First-principles data

Crystal	Space group	System	Functional	Remark	net magnetization [μB/atom]
Na2Ni2Ge2O7	No. 40	-	PBE+U	-	0.31
AuBe5-type HfNi5	-	pressurized to 10 GPa	PBEsol	-	0.00
lithium manganese orthosilicate	No. 42	-	PBE0	-	0.00
MnFeSb	No. 189	-	LDA	-	1.53
Li6MnCl8	No. 225	-	RPBE	-	0.33
MnFePd3Pt3	P2/m	-	LDA	-	1.05
Co4Ag	No. 5	strained +4.5% in shear between [100] and [010]	PBEsol	-	1.29
Fe6PdPt	P4/mmm	-	r2SCAN	-	2.37
Sn2RuTaO6	No. 25	-	AM05	-	0.07
Cr3FeSi4	No. 146	(0001) plane strained biaxially by +2.4%	PBE	-	0.36
CrMoN3F3	No. 8	-	PBEsol	-	0.12
RuBiFe2O6	R3	-	PBE+U	-	0.09
MoZr2VN4	P4mm	on the lattice of HfZr2VN4	PBE	-	0.13
cubic double perovskite Ba2CaOsO6	-	(111) plane strained biaxially by -0.5%	WC	not the ground state	0.15
VWO5	No. 31	-	PBE	-	0.14
CoTiO2Br2	-	sheet, +2% uniaxial strain in its plane, at right angles to a shortest lattice vector, other dimensions held	PBEsol	-	0.49
Li3Cr2NiO6	No. 12	-	r2SCAN	-	0.58
EuPt4Sn4	P63/mmc	-	PBE+U	-	0.77
Fe6Co5Ni	No. 65	(100) plane strained biaxially by -1%	PBE	-	2.16
TiMo2ReS8	No. 156	in the unit cell of ZrMo2ReS8	PBE+D3(BJ)	-	0.03
Ag8VO6	P63cm	-	PBE+U	-	0.00
WCoNi2	No. 47	-	r2SCAN+rVV10	not the ground state	0.00
Sm2TiAlO6	No. 148	-	PBE	-	1.10
Co5Pd	R32	-3% uniaxial strain along [1-100], other dimensions held	BLYP	-	1.41